First-principles data

cubic Pb2ScTaO6 (space group Fm-3m) was studied in HSE06 hybrid DFT (remark: with spin-orbit coupling), where its energy above the lowest-energy combination of other phases equals 64 meV/atom.

rhombohedral Cu7Au6 (space group R-3m) was studied in r2SCAN meta-GGA (remark: with spin-orbit coupling), where its energy above the lowest-energy combination of other phases equals 63 meV/atom.

rhombohedral Rh3InSnSe2 (space group R-3m) was studied in r2SCAN+rVV10, where its energy above the lowest-energy combination of other phases equals 2 meV/atom and its cohesive energy Ec equals 4.64 eV atom⁻¹.

Within r2SCAN meta-GGA, hexagonal V4SiC2 (space group P6_3/mmc) is found to have an energy above the lowest-energy combination of other phases of 86 meV/atom and a Fermi-level density of states of 0.51 per eV per atom.

cubic Pb2MgReO6 (space group Fm-3m) was studied in r2SCAN meta-GGA (remark: with spin-orbit coupling), where its energy above the lowest-energy combination of other phases equals 32 meV/atom.

Ag3Tl3P2 (space group R-3m) was studied in r2SCAN+rVV10 (remark: with spin-orbit coupling), where its energy above the lowest-energy combination of other phases equals 135 meV/atom.

triclinic Bi17Sc6AlO36 (space group P1) was studied in r2SCANh (remark: with spin-orbit coupling), where its energy above the lowest-energy combination of other phases equals 86 meV/atom.

triclinic Pb15Tm8SnSb8O48 (space group P1) was studied in r2SCANh (remark: with spin-orbit coupling), where its energy above the lowest-energy combination of other phases equals 46 meV/atom.

orthorhombic BaAgPb4 (space group Cmcm) was studied in r2SCAN+rVV10 (remark: with spin-orbit coupling), where its energy above the lowest-energy combination of other phases equals 55 meV/atom.

CaZnBi2 (space group I4/mmm) was studied in r2SCAN+rVV10 (remark: with spin-orbit coupling), where its energy above the lowest-energy combination of other phases equals 56 meV/atom.

Within r2SCAN meta-GGA, hexagonal La5CuBi3 (space group P6_3/mcm) (remark: with spin-orbit coupling) is found to have an energy above the lowest-energy combination of other phases of 43 meV/atom.

rhombohedral BiHgO3 (space group R-3c) was studied in r2SCAN meta-GGA (remark: with spin-orbit coupling), where its energy above the lowest-energy combination of other phases equals 84 meV/atom.

Within r2SCAN meta-GGA, V2Cr2C3 (space group Cmcm) is found to have an energy above the lowest-energy combination of other phases of 94 meV/atom, a cohesive energy Ec of 5.85 eV atom⁻¹ and a Fermi-level density of states of 0.51 per eV per atom.

Within r2SCAN+rVV10, orthorhombic GdCuZn2 (space group Cmcm) is found to have an energy above the lowest-energy combination of other phases of 13 meV/atom and a Fermi-level density of states of 0.47 per eV per atom.

Within r2SCAN+rVV10, monoclinic Ag2HgSnTe2S2 (space group C2) (remark: with spin-orbit coupling) is found to have an energy above the lowest-energy combination of other phases of 61 meV/atom.

tetragonal KSrTa2O6 (space group P4/mmm) was studied in r2SCAN+rVV10, where its energy above the lowest-energy combination of other phases equals 2 meV/atom and its Fermi-level density of states equals 0.18 per eV per atom.

Within r2SCAN meta-GGA, Na3AuO (space group Pm-3m) (remark: with spin-orbit coupling) is found to have an energy above the lowest-energy combination of other phases of 62 meV/atom.

triclinic Y6Bi17VO36 (space group P1) was studied in r2SCAN meta-GGA (remark: with spin-orbit coupling), where its energy above the lowest-energy combination of other phases equals 114 meV/atom.

monoclinic Nb5Mo5Si6 (space group Cm) was studied in r2SCAN meta-GGA, where its energy above the lowest-energy combination of other phases equals 14 meV/atom, its cohesive energy Ec equals 6.07 eV atom⁻¹ and its Fermi-level density of states equals 0.54 per eV per atom.

Within r2SCAN+rVV10, orthorhombic LiTeBr4 (space group Cccm) is found to have an energy above the lowest-energy combination of other phases of 47 meV/atom, a cohesive energy Ec of 2.47 eV atom⁻¹ and a Fermi-level density of states of 0.13 per eV per atom.

cubic Sc3MgPt2 (space group Fd-3m) was studied in r2SCAN meta-GGA (remark: with spin-orbit coupling), where its energy above the lowest-energy combination of other phases equals 56 meV/atom.

Y17Bi6GaO36 (space group P1) was studied in r2SCANh (remark: with spin-orbit coupling), where its energy above the lowest-energy combination of other phases equals 128 meV/atom.

Within r2SCAN+rVV10, tetragonal AgCuCdSnSe4 (space group I-4) is found to have an energy above the lowest-energy combination of other phases of 10 meV/atom and a cohesive energy Ec of 3.28 eV atom⁻¹.

triclinic CaAs2P (space group P-1) was studied in r2SCAN+rVV10, where its energy above the lowest-energy combination of other phases equals 25 meV/atom, its cohesive energy Ec equals 3.66 eV atom⁻¹ and its Fermi-level density of states equals 0.01 per eV per atom.

Within r2SCAN meta-GGA, ZnRh2O4 spinel is found to have an energy above the lowest-energy combination of other phases of -37 meV/atom.

Pb16PdZr12Ti3O48 (space group P1) was studied in r2SCAN meta-GGA (remark: with spin-orbit coupling), where its energy above the lowest-energy combination of other phases equals 52 meV/atom.

Within r2SCAN meta-GGA, rhombohedral ScNbN2 (space group R-3m) is found to have an energy above the lowest-energy combination of other phases of 139 meV/atom and a Fermi-level density of states of 0.36 per eV per atom.

Within r2SCAN meta-GGA, orthorhombic YCuSi2 (space group Cmcm) is found to have an energy above the lowest-energy combination of other phases of 52 meV/atom, a cohesive energy Ec of 4.95 eV atom⁻¹ and a Fermi-level density of states of 0.17 per eV per atom.

Within r2SCAN meta-GGA, orthorhombic BiNbO4 (space group Pbcn) (remark: with spin-orbit coupling) is found to have an energy above the lowest-energy combination of other phases of 36 meV/atom.

rhombohedral Bi5CoFe4O15 (space group R3c) was studied in r2SCAN meta-GGA (remark: with spin-orbit coupling), where its energy above the lowest-energy combination of other phases equals 34 meV/atom.

SrBiFeTiO6 (space group P21) was studied in r2SCAN+U (remark: with spin-orbit coupling), where its energy above the lowest-energy combination of other phases equals 41 meV/atom.

cubic RhAsPo (space group P2_13) was studied in r2SCAN+rVV10 (remark: with spin-orbit coupling), where its energy above the lowest-energy combination of other phases equals 59 meV/atom.